Simulation summary

Task: estimate the transition-state theory on PBE0-D3(BJ)//ωB97M-V result for the gas-phase reaction Zr(MeCp)2Me(OMe) + NH3 → Zr(MeCp)2Me(NH2) + MeOH (remark: not checked against measurements; the saddle lies below the separated products; the barrier from the reactants' complex may be much higher).
Answer: log10 of the rate per molecule in s⁻¹ under 100 Pa of the co-reactant (200 °C) -5.9, log10 of the rate per molecule in s⁻¹ under 100 Pa of the co-reactant (300 °C) -4.6 and log10 of the rate per molecule in s⁻¹ under 100 Pa of the co-reactant (400 °C) -3.8